optB88-vdW//rev-vdW-DF2 predicts that the reaction SiH3CH3* → CH3* + SiH3* on Si-terminated Mo3Si(110) precovered with 7.4 CH3 per nm² (1.35 nm² surface supercell) (remark: the same calculation in rev-vdW-DF2 missed its lab check on clean surfaces' barriers; the layer has a lower arrangement that the search missed; the layer rearranges into a higher form than its reference, and a lower one may exist) has a transition-state energy referenced to the vapour-phase reactant of 0.75 eV and a coverage-induced shift of the transition-state energy from its clean-surface value, both relative to the gas phase of 1.08 eV.
rev-vdW-DF2 predicts that the reaction Ru(dmbd)(CO)3* → Ru(dmbd)(CO)2* + CO* on Ru(10-15) precovered with 11.8 H per nm² (1.69 nm² cell, dmbd: 2,3-dimethylbutadiene) (remark: this method missed its lab check on clean surfaces' barriers) has a transition-state energy referenced to the vapour-phase reactant of -2.63 eV.
r2SCAN+rVV10//rev-vdW-DF2 predicts that the reaction NiCp(NO)* → Ni(Cp)* + NO* on Al/Ni-terminated NiAl(110) precovered with 22.4 Ni per nm² (0.94 nm² surface supercell) (remark: the same calculation in rev-vdW-DF2 missed its lab check on clean surfaces' barriers; the surface itself rearranges; may include the slab's own magnetism; the layer rearranges into a higher form than its reference, and a lower one may exist) has a transition-state energy referenced to the vapour-phase reactant of -3.40 eV.
optB88-vdW//rev-vdW-DF2 gives the dissociation of adsorbed H$_{2}$ into 2 H adatoms on Ir(111) with NH preadsorbed at 7.8 nm⁻² (1.03 nm² surface supercell) (remark: the same calculation in rev-vdW-DF2 missed its lab check on clean surfaces' barriers; the layer has a lower arrangement that the search missed; the barrier may be too high, as the path starts above the reactants' lowest state; counts from the reactant's rearranged layer; the top may be too high, as its layer is in a higher form than the reactant's; the saddle is mainly another motion than the bond's breaking) a transition-state energy referenced to the vapour-phase reactant of 0.55 eV.
optB88-vdW//rev-vdW-DF2 gives (CH3)2NNH2* dissociating to CH3N(CH2)NH2* + H* on Rh(111) at 2.5 Me-amd/nm² (1.57 nm² cell, Me-amd: N,N'-dimethylacetamidinate) (remark: the same calculation in rev-vdW-DF2 missed its lab check on clean surfaces' barriers; any barrier to entering the layer is left out) a transition-state energy referenced to the vapour-phase reactant of -0.38 eV.
RPBE//rev-vdW-DF2 gives the reaction Ru(chd)(CO)3* → Ru(CO)3* + chd* on Al-terminated RuAl(100) precovered with 1.9 CH3CH(CH2)CH3 per nm² (1.61 nm² cell, chd: 1,3-cyclohexadiene) (remark: a lower path may have been missed; any barrier to entering the layer is left out; DFT didn't follow the whole path) a transition-state energy referenced to the vapour-phase reactant of 1.15 eV.
RPBE//rev-vdW-DF2 gives SiH(CH$_{3}$)$_{3}$* dissociation to Si(CH$_{3}$)$_{3}$* + H* on (CH$_{3}$)$_{3}$CN/Mo(110) with 2.9 (CH$_{3}$)$_{3}$CN species/nm² (1.75 nm² surface supercell) (remark: any barrier to entering the layer is left out; the saddle is mainly another motion than the bond's breaking) a transition-state energy referenced to the vapour-phase reactant of 2.27 eV.
RPBE//rev-vdW-DF2 gives NiCl$_{2}$* → NiCl* + Cl* on the Ni-terminated (100) surface of δ-Ni$_{2}$Si (b < a < c setting) with 7.6 CH$_{3}$/nm² preadsorbed (1.05 nm² surface supercell) (remark: the saddle has no imaginary mode on a rigid slab; the layer rearranges into a higher form than its reference, and a lower one may exist; the search may have missed a lower arrangement of the layer) a transition-state energy referenced to the vapour-phase reactant of 0.64 eV and a coverage-induced shift of the transition-state energy from its clean-surface value, both relative to the gas phase of 3.16 eV.
RPBE//rev-vdW-DF2 predicts that Cl transfer to the surface (AlCl3* → AlCl2* + Cl*) on the Al-terminated Al3Ta(110) slab with a preadsorbed F layer of 15.1 atoms nm⁻² (1.4 nm² cell) (remark: the surface itself rearranges; counts from the reactant's rearranged layer; the search may have missed a lower arrangement of the layer; may include a further rebuilding of the surface; any barrier to entering the layer is left out) has a transition-state energy referenced to the vapour-phase reactant of -0.40 eV.
RPBE//rev-vdW-DF2 predicts that Si$_{2}$Cl$_{6}$(ads) → 2 SiCl$_{3}$(ads) on NbSi$_{2}$(10$\bar{1}$2) (Si-terminated) with a preadsorbed Cl coverage of 7.8 nm⁻² (1.53 nm² surface supercell) (remark: the surface itself rearranges; counts from the reactant's rearranged layer; the top may be too high, as its layer is in a higher form than the reactant's; only an estimate, as no saddle converged) has a transition-state energy referenced to the vapour-phase reactant of 6.05 eV.
RPBE//rev-vdW-DF2 gives the splitting of surface-bound Si$_{3}$H$_{8}$ into adsorbed SiH$_{3}$SiHSiH$_{3}$ and one hydrogen adatom on the silicon-terminated (10$\bar{1}$2) face of TaSi$_{2}$ precovered with 7.9 bromine atoms per square nanometer (1.53 nm² surface supercell) (remark: the layer has a lower arrangement that the search missed; the surface itself rearranges; the layer rearranges into a higher form than its reference, and a lower one may exist; may include a further rebuilding of the surface; only an estimate, as no saddle converged) a transition-state energy referenced to the vapour-phase reactant of 2.99 eV.
rev-vdW-DF2 predicts that surface Al(C$_{2}$H$_{5}$)$_{3}$ splitting into Al(C$_{2}$H$_{5}$)$_{2}$ and C$_{2}$H$_{5}$, all adsorbed, on Al/Rh-terminated RhAl(110) precovered with 4.0 C$_{2}$H$_{5}$ per nm² (1.01 nm² surface supercell) (remark: this method missed its lab check on clean surfaces' barriers; the barrier may be too high, as the path starts above the reactants' lowest state; the layer rearranges into a higher form than its reference, and a lower one may exist; the saddle is mainly another motion than the bond's breaking) has a transition-state energy referenced to the vapour-phase reactant of -0.39 eV and a coverage-induced shift of the transition-state energy from its clean-surface value, both relative to the gas phase of 1.11 eV.